Calculated properties

Sr₁₀As₅ClBr₄ (R3̄m, #166) by PET-OMat-S (machine-learned potential) => lowest zone-centre optic mode frequency (negative when imaginary) 14.49 cm-1
LiAlS2 (P3m1) by DFT (PBEsol) (remark: doubtful) => harmonic average of the effective mass of holes over crystal directions 0.927 m0